First-principles data

According to BEEF-vdW, bismuth antimonate (BiSbO4) (space group P1) has a calculated electronic band gap of 1.14 eV.

At the mTASK level, lithium aluminum niobium oxide (LiAl2NbO6) (space group R3) (remark: doubtful) shows a conduction-band effective mass of 2.88 m_0.

At the PBEsol level, NaLi2H3I2ClBr3 (space group P1) (remark: doubtful) shows a conduction-band effective mass of 0.37 m_0.

At the PBEsol level, MnInCd (space group Pmmm) shows an atomic volume of 20.8 Å³/atom.

At the PBEsol level, FeRhCoSi (space group F-43m) (-2% uniaxial strain along [001]) (remark: without LO-TO splitting) shows an ω_max(Γ) of 293 1/cm.

According to LDA, intermetallic Au3Zn (space group I4/mmm) has a density of states N(E) averaged over approximately EF ± 0.2 eV of 0.306 states/eV per atom and an average band velocity magnitude at EF of 10.99 10⁵ m/s.

At the vdW-DF-C09 level, rubidium potassium silver selenide (RbKAg2Se2) (space group P4mm) shows a conduction-band effective mass of 0.13 m_0.

At the PET-OMAD-S (machine-learned potential) level, intermetallic TiMoPd (space group P4/nmm) shows an elastic stiffness coefficient c44 of 78.25 GPa, an isotropic Poisson ratio (VRH) of 0.332, a vL (polycrystal) of 5.489 km s⁻¹, a S-wave velocity of the polycrystalline material of 2.753 km s⁻¹ and a Debye temperature (elastic) of 371.6 K.

According to PBEsol, intermetallic NbGa (space group Cmmm) has a calculated electronic band gap of 0.00 eV.

According to r2SCAN, intermetallic W7Ag (space group C2/m) has an electron-phonon coupling constant λ of 0.318 and a mean free path of electrons at 300 K of 9.393 nm.

At the PBEsol level, hafnium niobium germanide (HfNbGe2) (space group R-3m) shows a resistivity ρ at 300 K of 55.2 micro-ohm cm.

At the rev-vdW-DF2 level, lanthanum lutetium sulfide (LaLuS3) (space group Cmcm) shows a conduction-band effective mass of 0.52 m_0.

At the HSE06 level, copper silicide (CuSi2) (space group Fm-3m) shows a lowest zone-centre optic mode frequency (negative when imaginary) of 210.7 1/cm.

At the PBEsol level, intermetallic BaSrPt (space group I4mm) shows a formation energy per atom of -0.52 eV per atom.

At the B3LYP+SOC level, BeGa2Te3Se (space group P1) shows a Debye temperature (elastic) of 237.1 K.

According to r²SCAN+D3(BJ)-ATM, InGa2BSb3P (space group Cm) (biaxially strained by +2% in the (010) plane) has an atomic volume of 25.6 Å³/atom.

At the PET-OMat-S (machine-learned potential) level, manganese ruthenium silicide (Mn2RuSi) (space group Pmmm) shows an isotropic shear modulus μ (Hill approximation) of 130.1 GPa, an E_VRH of 315.8 GPa, an isotropic Poisson ratio (VRH) of 0.213, a vL (polycrystal) of 6.602 km s⁻¹, a S-wave velocity of the polycrystalline material of 3.985 km s⁻¹ and a Debye temperature (elastic) of 571.2 K.

At the rev-vdW-DF2 level, Ca4Cl3FAt4 (space group I-42m) shows a calculated Eg (direct) of 2.962 eV.

At the SCAN+rVV10 level, LuAl2N3 (space group Imm2) shows a formation energy per atom of -1.66 eV per atom.

At the PBEsol level, indium gallium aluminum phosphide (In2Ga2AlP5) (space group I-4m2) shows a S-wave velocity of the polycrystalline material of 3.166 km s⁻¹ and a Debye temperature (elastic) of 373.6 K.

According to PBEsol, Zn2Mg2SeTe3 (space group R3m) (on the lattice of Cd2Mg2SeTe3) (remark: without LO-TO splitting) has an ω_max(Γ) of 252 1/cm.

At the LDA level, K2Na2SeTe (space group P4mm) (remark: doubtful) shows a directionally averaged hole effective mass (harmonic mean) of 0.694 m_0.

According to HSE06, In5N3P2 (space group R3m) has a calculated electronic band gap of 0.00 eV.

According to r2SCAN, lithium copper bismuth sulfide (LiCu2BiS4) (space group I-42m) (biaxially strained by -0.75% in the (001) plane) has a strain perpendicular to the (001) plane of 0.954 %.